DFT results

crystal  case  functional  remark  result
an isolated pair of neutral K and Zr atoms  lowest electronic state found, relative to the separate atoms  scalar-relativistic MP2  not checked against measurements  potential energy of interaction with the atoms 1.5 Å apart 20.45 eV; potential energy of interaction with the atoms 1.6 Å apart 14.18 eV; potential energy of interaction with the atoms 1.8 Å apart 6.805 eV; potential energy of interaction with the atoms 2 Å apart 3.307 eV; potential energy of interaction with the atoms 2.2 Å apart 1.635 eV; potential energy of interaction with the atoms 2.4 Å apart 0.807 eV
Si(111) terminated with one H per outermost Si atom  etch step (*Si)SiHCl2 + H(g) → *Si• + SiH2Cl2(g) (H• breaking the last Si-Si back bond), lateral cell area of 1.15 nm²  rev-vdW-DF2//r2SCAN+rVV10  r2SCAN+rVV10 missed its lab check on barriers; no saddle was found; semilocal DFT tends to lower or remove radicals' barriers  maximum energy climb along the path through desorption, from any state to a later one 0.29 eV
gas-phase ligand-exchange reaction Rh(CH2CHCH2)(CO)2 + AlCl3 → RhCl(CO)2 + Al(CH2CHCH2)Cl2  -  transition-state theory with Eckart tunneling on r2SCAN-D4//ωB97X-D3(BJ)  not checked against measurements; in ωB97M-V at 300 °C it's limited by the products' separation, so only an upper bound; overstated, as the saddle lies below the reactants  decadic logarithm of the reaction rate constant in cm³ per molecule per second at 100 °C in the high-pressure limit -30.7; decadic logarithm of the reaction rate constant in cm³ per molecule per second at 200 °C in the high-pressure limit -25.9; decadic logarithm of the reaction rate constant in cm³ per molecule per second at 300 °C in the high-pressure limit -22.7; decadic logarithm of the reaction rate constant in cm³ per molecule per second at 400 °C in the high-pressure limit -20.4
gas-phase reaction La(NEt2)3 + H2O → La(NEt2)2(OH) + HNEt2  -  CCSD(T)//PBE0-D3(BJ)  not checked against measurements  reaction enthalpy ΔH_r at T = 298 K -65.8 kJ/mol